{"formula": "Th2Cu2Sn intermetallic", "sg": "Cmmm", "xc": "r²SCAN+rVV10", "density ρ [g/cm^3]": 10.42, "E_compound − E_competing phases [meV atom⁻¹]": 1, "cohesion energy [eV per atom]": 5.28, "DOS(E_F) [per eV per atom]": 0.77}
{"formula": "mercury cadmium zinc telluride Hg2Cd2ZnTe5", "sg": "C2", "xc": "r²SCAN+rVV10", "G [GPa]": 15, "E [GPa]": 41}